Task: estimate the PBE result for LaCuOSe in P4/nmm.
Answer: calculated density 6.72 g/cm³ and atomization energy per atom 5.38 eV/atom

Q: What does PBE give for Ta3Fe2Si3 in P6_3/mcm?
A: The calculated density is 10.90 g/cm³, the energy relative to competing phases is 153 meV per atom, the atomization energy per atom is 6.44 eV/atom and the DOS(EF) is 0.80 per eV per atom.

Task: estimate the PBE result for Gd6Mg2Zn in Immm.
Answer: calculated density 6.75 g/cm³, energy relative to competing phases 22 meV per atom, atomization energy per atom 3.01 eV/atom and DOS(EF) 1.29 per eV per atom

Task: estimate the r²SCAN+rVV10 result for Pb3Ir2Te3 in R-3.
Answer: calculated density 10.51 g/cm³, energy relative to competing phases 106 meV per atom, atomization energy per atom 4.26 eV/atom and DOS(EF) 0.00 per eV per atom

Q: What does PBE give for RbCuZrS3 in Cmcm?
A: The calculated density is 4.01 g/cm³, the energy relative to competing phases is -98 meV per atom and the atomization energy per atom is 4.57 eV/atom.

Task: estimate the r²SCAN+rVV10 result for CaMn2O4 in Cmcm.
Answer: calculated density 4.86 g/cm³, energy relative to competing phases 48 meV per atom and atomization energy per atom 5.44 eV/atom
When CaMn2O4 (marokite, Pbcm) is measured, the density is 4.64 g/cm³ (measured specific gravity).

Q: What does r2SCAN give for Li5CoN2 in P6/mmm?
A: The calculated density is 2.30 g/cm³, the atomization energy per atom is 3.19 eV/atom and the DOS(EF) is 0.03 per eV per atom.

Task: estimate the r2SCAN result for ZrTiCo2 in Fm-3m.
Answer: calculated density 7.12 g/cm³, energy relative to competing phases 40 meV per atom, atomization energy per atom 5.28 eV/atom and DOS(EF) 0.54 per eV per atom